formula	system	functional	remark	Bader charge of the reacting Pt atom at the transition state [e]	Bader charge of the reacting C atom at the transition state [e]	Bader charge of the reacting S atom at the transition state [e]
clean Pt(111) surface	reaction C4H9S* → C4H9* + S* at a full inhibitor layer of butanethiol (bound by BuSH → C4H9S* + ½ H2; 5.4 per nm²), cell footprint 1.67 nm²	r²SCAN+rVV10	the reference surface relaxed to a lower form	0.07	-0.09	-0.12